Computed values

At the r2SCAN+rVV10 level, LaTe$_{3}$ (Cmcm) shows a density of 6.70 g/cm³, a cohesive energy of 4.19 eV/atom and a states at Fermi level of 0.196 per eV per atom. As measured, LaTe3 (Cmcm) has a density of 6.88 g/cm³ (orthorhombic (pseudotetragonal)).
According to r²SCAN, Bi$_{3}$SbF$_{12}$ (Pm) has a density of 7.12 g/cm³ and a cohesive energy of 3.81 eV/atom.
According to r2SCAN+rVV10, KTiTe$_{2}$ (R3m) has a density of 4.90 g/cm³, an energy above competing phases of 52 meV/atom and a cohesive energy of 3.70 eV/atom.
At the r2SCAN+rVV10 level, Eu(OH)Cl (P6$_{3}$mc) shows a density of 4.83 g/cm³ and a cohesive energy of 4.56 eV/atom.